r²SCAN+rVV10//rev-vdW-DF2 gives the reaction AlH(CH3)2* → AlH(CH3)* + CH3* on Al-terminated RuAl(100) precovered with 1.9 tmm per nm² (1.07 nm² cell, tmm: trimethylenemethane) (remark: this method puts whole depositions too far uphill) a surface reaction energy ΔE, each adsorbate in its own cell of 0.47 eV.
optB88-vdW//rev-vdW-DF2 gives the elementary step NH3* + * → NH2* + H* on Ir(100) (remark: not checked against measurements) a surface reaction energy ΔE, each adsorbate in its own cell of -0.31 eV.
HSE06-D3(BJ)//r²SCAN+rVV10 with a ωB97M-V cluster correction gives the reaction GeCl3* + H* → GeCl2* + HCl(g) (elimination from an adsorbed fragment; the group's Cl leaves with the other site's H) at two bonded surface atoms (Ge-GeCl3 and Ge-H) on H-terminated Ge(110) except at the reaction site (periodic surface cell, 1.36 nm²) (remark: not checked against measurements) an energy change of reaction, final state = separated products of 2.41 eV, an energy of reaction to the adsorbed products (desorption not included) of 2.16 eV and a desorption energy of the volatile product of 0.25 eV.
rev-vdW-DF2 predicts that the reaction N2H4* → 2 NH2* on Rh(211) precovered with 1.7 (MeCp) per nm² (cell cross-section 1.78 nm^2) (remark: not checked against measurements; the layer has a lower arrangement that the search missed) has a surface reaction energy ΔE, each adsorbate in its own cell of -2.23 eV.
r²SCAN+rVV10//rev-vdW-DF2 predicts that the bond-breaking step CH3CH2I* → C2H5* + I* on oxygen-precovered ruthenium (0001), 9.8 O nm⁻² (cell cross-section 1.02 nm^2) (remark: not checked against measurements; the layer rearranges into a higher form than its reference, and a lower one may exist) has a surface reaction energy ΔE, each adsorbate in its own cell of -0.86 eV.
RPBE//rev-vdW-DF2 predicts that the elementary step H2O* → OH* + H* on PF3-covered Mo(110) with 3.6 preadsorbed PF3 per nm² (cell cross-section 1.12 nm^2) (remark: not checked against measurements) has a surface reaction energy ΔE, each adsorbate in its own cell of -1.15 eV.